[hybrid DFT (HSE06)] Fe3N2 (space group Pnma), (100) face, 8.5-Å-thick slab: net magnetic moment = 1.7 μB per atom
[optB88-vdW] SSe2TeW2 (space group P3m1), neutral tungsten monovacancy (VW) (next to 3 Se and 3 Te), 24-atom cell, chemical potentials of the pure elements (remark: doubtful: it includes the strain energy of another functional's geometry): formation energy = 2.3 eV
[hybrid DFT (HSE06)] Cd3Hg2STe4 (space group P1), (010) face, 4.5-Å-thick slab: electron affinity = 3.4 eV
[DFT-PBEsol] Ca3Mg3In2Ga (space group P-62m), (10-10) surface, 6.9 Å film: work function = 3.1 eV
[PET-OMat-S (machine-learned potential)] CGaMo2 MAX phase, magnesium atom occupying a gallium lattice site (MgGa), 1/8 substitution: substitution energy = 0.7 eV
[DFT (r2SCAN)] delafossite silver aluminium oxide (space group R-3m), niobium atom occupying an aluminum lattice site (NbAl), 1/13 substitution: substitution energy = 3.3 eV
[RS-DDH] O6ThTiZr (space group Cm), neutral titanium antisite on the thorium site (TiTh), periodic cell with 36 atoms: computed widest gap near the Fermi level = 5.420 eV, computed gap between filled and empty levels = 5.420 eV
[r2SCAN+D3(BJ)] Hf2Se10VZr2 (space group C2/m): lattice constant a = 32.00 Å, lattice constant b = 3.732 Å, lattice constant c = 6.088 Å, density = 6.303 g/cm³, mean distance to the nearest neighbour = 2.615 Å, β of the conventional cell = 90.16 °